Within rSCAN, Au1 Pt1 Ti6 [Pm-3] (on the lattice of Ti6PtIn) is found to have a density of states within about 0.2 eV of the Fermi level of 1.120 states/eV per atom.